First-principles data

Calculations on WHfC2 in No. 123 with PBE yield a crystal density of 14.13 g/cm3, a ⟨dNN⟩ of 2.237 angstrom, an a-axis length of 3.186 angstrom, a c-axis length of 4.474 angstrom and an average distance from the W site to its 6 nearest neighbors of 2.247 angstrom. With PET-MAD-S 1.6 (machine-learned potential), we obtain for RbCs5Br6 in No. 10 a K0 of 14 GPa. With PBE, we obtain for Mn2LiTe4 in No. 227 a formation energy of -0.35 eV/atom. Calculations on PbZrSi2Ge4 in No. 6 with r²SCAN yield a density of states within about 0.4 eV of the Fermi energy of 0.358 states/eV per atom. Calculations on In2GaAl2Sb5 in Cm (-1.5% biaxial strain in the (001) plane) with HSE06@PBE yield a computed minimum direct band gap of 0.979 eV. Calculations on In2CaSi2O8 in No. 165 with rSCAN (remark: doubtful: it includes the strain energy of another functional's geometry) yield a formation energy of -2.61 eV/atom. With PBE+D3(BJ), we obtain for TiZrHfTe6 in No. 156 a crystal density of 7.330 g/cm3, a ⟨dNN⟩ of 2.836 angstrom, an a-axis length of 3.816 angstrom, a c-axis length of 19.46 angstrom and an average distance from the Te site to its 3 nearest neighbors of 2.836 angstrom. Calculations on Au2Sc in No. 139 with WC yield a density of states within about 0.2 eV of the Fermi energy of 0.354 states/eV per atom and an avg. Fermi velocity vF of 5.757 10⁵ m/s. Calculations on NiN6H12O4 in No. 12 with rev-vdW-DF2 (remark: doubtful) yield an effective mass of electrons of 4.84 mₑ. With r²SCAN, we obtain for NbTaP2 in No. 44 (under biaxial strain of -1% in the (010) plane) a total energy per atom referenced to zero strain of 3.682 meV atom⁻¹ and a mean in-plane stress σ∥ (positive = tensile) of -3.504 GPa. Calculations on a two-dimensional crystal of TaS2 (tantalum disulfide) (strained -1% along both in-plane axes) with PBE yield a ⟨dNN⟩ of 2.474 angstrom, a z_max − z_min of the atomic positions of 3.148 angstrom, a shortest Ta–neighbor distance in the first coordination shell of 2.474 angstrom and a longest Ta bond length in the first coordination shell of 2.474 angstrom. Calculations on ferroelectric orthorhombic hafnium oxide (ε_[010] = +0.8%, uniaxial) with SCAN yield an effective mass of electrons of 2.24 mₑ. With PBEsol, we obtain for La2OSe2 in No. 14 (under biaxial strain of -0.8% in the (001) plane) a longest La bond length in the first coordination shell of 2.425 angstrom and a strain along the (001) plane normal of 0.678 %. Calculations on 3R-tungsten disulfide with GW (G0W0@PBE) yield a computed band gap of 1.44 eV. As measured, WS2 (R3m) has an optical gap of 2.07 eV (3R). With r²SCAN, we obtain for Hg6Se5Te in P3m1 a formation energy of -0.23 eV/atom. Calculations on W2Mo2S7Se in Pm with PBE+D3(BJ) yield a volume per atom of 17.7 Å^3/atom. With MACE-MPA-0+D3(BJ) (machine-learned potential), we obtain for CaBaSb4O12 in No. 162 (under biaxial strain of +1.6% in the (0001) plane, other dimensions fixed) a total energy per atom referenced to zero strain of 7.573 meV atom⁻¹ and a mean in-plane stress σ∥ (positive = tensile) of 4.982 GPa. With r²SCAN, we obtain for Fe3Mn in No. 25 (under biaxial strain of +0.8% in the (010) plane) a volume per atom of 10.1 Å^3/atom. With PBE, we obtain for Mn3ZnO7 in No. 148 a net magnetic moment μ of 0.82 μ_B/atom. With PBE, we obtain for Tl2Ga2Se3Te in P3m1 (remark: doubtful: it includes the strain energy of another functional's geometry) a formation energy of -0.29 eV/atom. Calculations on Ir4C in No. 221 with LDA (VWN) yield a density of states at the Fermi level of 1.239 states/eV per atom. With PBEsol, we obtain for KLi6BiO6 in R-3m (+1% uniaxial strain along [1-100]) an effective mass of electrons of 0.49 mₑ. Calculations on Hf5SnN6 in C2/m (+2.4% biaxial strain in the (010) plane) with PW91+SOC yield a computed band gap of 0.00 eV. With SevenNet-0 (machine-learned potential), we obtain for YInO3 (yttrium indium oxide) in No. 155 a lowest optical-branch frequency at the BZ center (negative for an imaginary mode) of 127.4 cm⁻¹.